At the RPBE//r2SCAN+rVV10 level, the reaction 1/2 Cl2(g) → Cl(surface) on initially bare Rh(100), after adsorbing 13.9 Cl per nm² (1.15 nm² cell) (remark: r2SCAN+rVV10 missed its lab check; a rebuilt layer, which a real surface needn't reach; r2SCAN+rVV10's magnetism here may be an artefact) shows a mean reaction energy (from zero up to this coverage) of -0.94 eV and a mean reaction energy (from 10.5 per nm² up to this coverage) of -0.36 eV. According to r2SCAN, a dangling bond on a Si atom bound to one other Si and two O atoms in the vicinity of the SiO2 interface on (110) Si0.75Ge0.25 pseudomorphic to Si (1.4 Å into the amorphous SiO2 from interface 1, total charge 0, reaction: Si• + H2S → Si-SH + H) (remark: one path at one site in one model; the bonds that change differ from those named; the released atom ends up bonded, not free; may include a change elsewhere in the stack; not checked against measurements) has a forward barrier of 0.20 eV, a reverse barrier of 1.54 eV and a reaction energy (final less initial state) of -1.33 eV. According to RPBE//r2SCAN+rVV10, the reaction YI3* → Y vacancy + YI3(g) at a top Y atom (originally bonded to 8 F) on (010) YF3 surface (1.66 nm² cell) (remark: not checked against measurements) has a desorption energy of the etch product of 2.33 eV. According to r2SCAN with semicore states, a Zn atom (bonded to 4 O at 1.89 to 2.01 Å) in a-InGaZnO (In:Ga:Zn = 1:3:6) (defect-free, quenched sample 7) (remark: such values missed their lab check; a learned potential made the glass) has a quadrupole coupling C_Q of ⁶⁷Zn of 18.7 MHz. According to DD-r2SCAN, a pair made of a N-on-O antisite and a B substitutional on Si in sinoite (disilicon dinitride oxide) (in its lowest form at each charge) (remark: not checked against measurements) has a transition level above valence band (+1/0) of 1.58 eV, a pressure coefficient of the transition level's height above the valence band (+1/0) of -17 meV/GPa and a pressure coefficient of the transition level's depth below the conduction band (+1/0) of 80 meV/GPa. At the r2SCAN level, a single interstitial Mo atom in a-TaC (relaxed from the largest voids, mean over sites) (remark: this method missed its lab check; a learned potential made the glass; a lower path may be missing; an estimate, as the glass settled further at some sites; the glass settled further at some sites; single hops understate the barrier to diffusion) shows a solution energy at the easiest hop's saddle (against bulk Mo) of 1.71 eV. According to r2SCAN, GaSb (F-43m) with C on 6.25% of the Sb sites (1.1×10²¹ cm⁻³) (periodic array of neutral dopants, at the undoped r2SCAN+rVV10 lattice, no spin-orbit coupling) (remark: the same calculation in HSE06 missed its lab check) has a calculated change in the band gap (undoped host with as many holes in jellium) of 0.001 eV, a rise of the absorption edge (undoped host with as many holes in jellium) of 0.710 eV, an optical effective mass (undoped host with as many holes in jellium) of 0.350 m_e and a unscreened plasma energy (undoped host with as many holes in jellium) of 2.08 eV. At the r2SCAN+rVV10//rev-vdW-DF2 level, TiI4* dissociation to TiI3* and I* on CH3-precovered (8.8 nm⁻²), Si-terminated C54-TiSi2(111) (1.36 nm² cell) (remark: the same calculation in rev-vdW-DF2 missed its lab check on clean surfaces' barriers; the surface itself rearranges; the layer rearranges into a higher form than its reference, and a lower one may exist; may include a further rebuilding of the surface) shows an activation barrier from the adsorbed reactant of 1.21 eV and an energy of the transition state relative to the gas-phase reactant of 0.51 eV. At the r2SCAN level, an O atom (bonded to 3 In and 1 Zn; 3.80 Å from the defect) at an O vacancy (charge +2; the missing O was bonded to 1 In and 4 Zn; nearest metals Zn at 2.0 Å, Zn at 2.1 Å, Zn at 2.3 Å, In at 2.4 Å and Zn at 3.0 Å) in amorphous oxide of In and Zn in the atomic ratio 1:3 (remark: such values missed their lab check; a learned potential made the glass; includes a lasting rearrangement of the glass) shows a quadrupole coupling C_Q of ¹⁷O of -1.27 MHz and a field-gradient asymmetry η of 0.88. According to B2GP-PLYP-D3(BJ)//ωB97X-D3(BJ), gaseous Mo(CO)6 (name: hexacarbonylmolybdenum) (remark: this method's mean absolute error is over its lab check's limit) has an adiabatic electron affinity of 0.37 eV. At the r2SCAN+rVV10 level, the etch step (*O)2Si(OH)2 + H2O(g) + H2O(g) → (*O)Si(OH)3 + *OH + H2O(g) (H2O breaking the Si-O back bond, with a second H2O as the proton's relay) on a-SiO2, surface OH number density = 4.1 per nm² (at a site where one Si atom starts bonded to O at 1.60, O at 1.63, O at 1.64, O at 1.64 Å, 1.45 nm² cell) (remark: one patch of a glass that a learned potential made; one site of one small amorphous model; the surface is metastable, as it has a lower form) shows a length of the new Si-O bond in the product of 1.64 Å and a length of the new O-H bond in the product of 0.96 Å. According to r2SCAN on r2SCAN+rVV10 geometries, a surface Si atom (bonded to 3 Ge, and to Ru of the adsorbate; 0.4 Å below the adsorbate-free surface's top heavy atom) beside intact adsorbed RuCp2 on bare Si0.5Ge0.5(100) in the p(2×2) buckled-dimer reconstruction (coverage 0.82 per nm²) (remark: one random arrangement of the alloy; partly dissociated, with a bond stretched by over 18%) has a Bader charge of Si (ground state) of 0.43 e and a Bader charge of Si (with the core hole, counting its charge) of -0.45 e. At the r2SCAN with HSE06 band edges level, Ge on As's site in luzonite Ga3AlAs4 in P-43m (an ordered alloy) (remark: may be too deep; only probably shallow; this method missed its lab check) shows a transition level above valence band (0/-1) of 0.14 eV and a transition level below conduction band (0/-1) of 1.53 eV. According to r2SCAN+rVV10//rev-vdW-DF2, Al(Me-amd)(C2H5)2/CoAl(110) (Al/Co termination) (Me-amd: N,N'-dimethylacetamidinate) (remark: the same calculation in rev-vdW-DF2 missed its lab check on binding energies; the slab's lower magnetic state isn't used) has a harmonic free energy of adsorption at 10 Pa (300 °C) of -0.20 eV and a harmonic free energy of adsorption at 10 Pa (400 °C) of 0.15 eV. According to r2SCAN+rVV10 on r2SCAN geometries, an extra Ni atom in borophosphosilicate glass with 3 B and 2 P per 14 Si (charge +1, mean over cells) (remark: not checked against measurements; the glass is a bond-switching model) has a barrier to migrate 10 Å from its lowest site of 1.65 eV. According to ωB97X-D3(BJ), an intermediate of the gas-phase ligand exchange Nb((CH3)3CN)(N(CH3)2)3 + AlH(CH3)2 → NbH((CH3)3CN)(N(CH3)2)2 + Al(N(CH3)2)(CH3)2 (singlet, with both the old and the new bonds) has a Al-N distance (bond that the reaction forms) of 1.94 Å and a Al-N Mayer bond order (bond that the reaction forms) of 0.58. According to PBEsol on HSE06 geometries, La on Al's site next to Zn on Al's site in alpha-Al2O3 in R-3c (charge 0, spin 1/2, about C1 symmetry, nucleus: Al with 6 O at 1.85 to 1.98 Å, 1.85 Å from the atom with the most spin) (remark: the sign means little, as η is near 1) has a quadrupole coupling eQVzz/h of ²⁷Al of 2.69 MHz. According to r2SCAN on HSE06 geometries, a pair made of an interstitial H atom and an Al substitutional on Hf in o-hafnium(IV) oxide in Pca21 (charge -1, spin 1/2, about C1 symmetry, nucleus: O with 4 Hf at 2.10 to 2.27 Å, 2.27 Å from the atom with the most spin) (remark: this charge is never the stable one; the electron may be partly the host's own; the sign means little, as η is near 1) has a quadrupole coupling eQVzz/h of ¹⁷O of 1.08 MHz. At the PBEsol level, the band of the bend of OH bonded to Ga (mixed with the bend of OH bonded to two Zn; one mode per cell) at the reacting site before the step O-H* + O-SiH2(NEt2)* → (O)2SiH2* + HNEt2 (earlier: SiH2(NEt2)2 binds at O-H and loses NEt2 as HNEt2) on amorphous InGaZnO4 surface carrying 6.9 × 10¹⁴ OH/cm² (1.2 nm² cell) (remark: not checked against measurements; one small patch, and a learned potential made the glass; rough, from few k-points) shows an infrared intensity (per cell, summed over both in-plane directions) of 86 km/mol. According to HSE06+D3(BJ)//r2SCAN+rVV10, an adsorbed iron cluster of 6 atoms on clean GaAs(110) (lowest form found, unreacted with the surface) (remark: the same calculation in r2SCAN+rVV10 missed its lab check; includes a change of depth between the clusters; a larger cell may hold a lower, longer shape; rests on an intact structure that is metastable against reacting with the surface) has an energy to split into adsorbed clusters of 4 and 2 atoms of 0.94 eV. According to r2SCAN, an O atom (bonded to 1 In and 2 Ga; 3.27 Å from the defect) at an O vacancy (charge +2; the missing O was bonded to 3 Ga; nearest metals Ga at 2.4 Å, Ga at 2.7 Å, Ga at 2.9 Å, Ga at 3.3 Å and Ga at 3.5 Å) in a-InGaZnO (In:Ga:Zn = 1:4:1) (remark: such values missed their lab check; a learned potential made the glass) has a quadrupole coupling C_Q of ¹⁷O of 5.35 MHz and a field-gradient asymmetry η of 0.47. According to PBEsol, randomly placed Pt atoms on Mo sites in Mo in Im-3m (3.0 per 100 lattice sites) has a typical distance from Pt to the nearest Pt of 5.26 Å, a typical distance from Pt to the nearest Mo of 2.74 Å and a typical distance from Mo to the nearest Mo of 2.68 Å. At the DD-PBE0 on HSE06 geometries level, Fe on Ga's site next to Ge on Ga's site in beta-Ga2O3 in C2/m (charge 0, spin 2, on the Ga site with 4 O at a mean 1.84 Å and the Ga site with 6 O at a mean 2.00 Å, about C1 symmetry, nucleus: O with 3 Ga at 1.84 to 2.02 Å and 1 Fe at 2.19 Å, 2.19 Å from the atom with the most spin) (remark: the sign means little, as η is near 1) shows a quadrupole coupling eQVzz/h of ¹⁷O of 3.37 MHz. According to PBEsol ΔSCF on r2SCAN+rVV10 geometries, a C atom (in C12H10Co2O6; bonded to O and Co; one of 5 alike) of reacted dicobalt hexacarbonyl tert-butylacetylene (rearranged) on OH-terminated m-ZrO2(-111) (4.5 bridging OH nm⁻²) (coverage 0.75 per nm²) (remark: not checked against measurements; other products may be lower; less sure, as electrons probably drifted into a level that the hole pulls down) has a core-level C 1s binding-energy shift (relative to C bonded to O and Co in gaseous CCTBA, a mean over 6 such atoms) of -0.91 eV. At the r2SCAN molecular dynamics level, one impact of a neutral 25 eV Cl atom on pristine Si(100) in the p(2×2) asymmetric-dimer structure (incident along the normal, on a line that passes 1.79 Å from Si at the top and 0.84 Å from Si 1.4 Å below the top, slab at 0 K) (remark: one trajectory, not a mean) shows a greatest depth of the Cl (below the host's highest atom, negative above it) of 2.06 Å, a closest approach of the projectile to any Si atom of 1.60 Å and a greatest recoil energy of any of the slab's Si atoms of 8.73 eV. According to harmonic transition-state theory on r2SCAN+rVV10//rev-vdW-DF2, the reaction chd* → cyclo[CH2CHCHCHCHCH]* + H* on Ru(0001) precovered with 1.3 dmbd per nm² (1.59 nm² cell, chd: 1,3-cyclohexadiene, dmbd: 2,3-dimethylbutadiene) (remark: the same calculation in rev-vdW-DF2 missed its lab check on clean surfaces' barriers; may be too fast, as any rise to the separated fragments isn't counted) has a log10 of the forward rate constant in s⁻¹ (200 °C) of 13.0, a log10 of the forward rate constant in s⁻¹ (300 °C) of 13.1 and a log10 of the forward rate constant in s⁻¹ (400 °C) of 13.1. According to DD-r2SCAN, a pair made of a missing N atom and a Si substitutional on Al in wurtzite aluminium nitride in P63mc (net spin 0 μB at charge -2 and 1 μB at charge -3) (remark: one charge is never the lowest (negative U); such values missed their lab check) has a vertical photoionization energy (electron release from charge -3) of 2.24 eV and a vertical emission energy if radiative (hole capture at charge -3) of 4.40 eV. At the LAK on r2SCAN geometries level, a Ga atom (bonded to 5 O at 1.81 to 2.00 Å) in a-InGaZnO (In:Ga:Zn = 2:3:1) (defect-free, quenched sample 3) (remark: such values missed their lab check; a learned potential made the glass) shows a quadrupole coupling C_Q of ⁷¹Ga of -12.3 MHz. At the r2SCAN with HSE06 band edges level, an interstitial Co atom in lead zirconate titanate 50/50 in R3m (in the growth that favours it most, with chemical potentials relative to the elements of 0 eV for Co) (remark: a lower state may be missing; not converged with the cell's size; not checked against measurements) shows a formation energy with Fermi level at valence band top (charge +6) of -5.30 eV. According to LAK on r2SCAN geometries, an O atom (bonded to 2 Ga and 1 Zn; 3.57 Å from the defect) at interstitial H (charge +1; as a hydroxyl; nearest metals Ga at 2.3 Å, Zn at 2.6 Å, Zn at 2.6 Å, Ga at 3.0 Å and Zn at 3.3 Å) in amorphous oxide of Ga and Zn in the atomic ratio 2:1 (remark: such values missed their lab check; a learned potential made the glass; the sign means little, as η is near 1) has a quadrupole coupling C_Q of ¹⁷O of -3.87 MHz. According to HSE06, an N vacancy near the interface of SiO2 deposited on the polar faces of GaN (0.7 Å into the GaN from interface 2, the N face, (000-1), of GaN against SiO2, at a site bonded to 3 Ga + 1 Si) (remark: one site in one model; one charge is only metastable; the defect moves or rebonds away from this site; this method missed its lab check) has a transition level above valence band of GaN (+1/0) of 4.38 eV, a transition level below conduction band of GaN (+1/0) of -1.16 eV, a transition level above valence band of amorphous SiO2 (+1/0) of 5.43 eV, a transition level below conduction band of amorphous SiO2 (+1/0) of 2.04 eV, a transition level above valence band of GaN (+1/-1) of 3.61 eV and a transition level below conduction band of GaN (+1/-1) of -0.40 eV. At the ωB97X-D3(BJ) level, the transition state of the gas-phase insertion MoH2(EtCp)2 + SiF2 → MoH(SiHF2)(EtCp)2 (singlet path) shows a magnitude of the imaginary frequency of 479 cm-1, a H-Si distance (additional bond between the two reactants) of 1.82 Å, a H-Si Mayer bond order (additional bond between the two reactants) of 0.34 and a total Hirshfeld charge on the first reactant's atoms of 0.09 e.